Calculated properties

PBEsol gives MnInF6 in R-3m a formation energy of -2.17 eV atom⁻¹.
PBEsol gives Rh3Al3Si in R-3m a K0 of 184 GPa.
rev-vdW-DF2 predicts that CaPbZn2O2S2 in P3m1 (on the lattice of SrPbZn2O2S2) has an elastic constant C33 of 82.12 GPa, an elastic constant C44 of 23.75 GPa and a νH of 0.287.
HSE06 gives PbCdSnTe3 in Imm2 a density of states within about 0.2 eV of the Fermi energy of 0.055 states/eV per atom.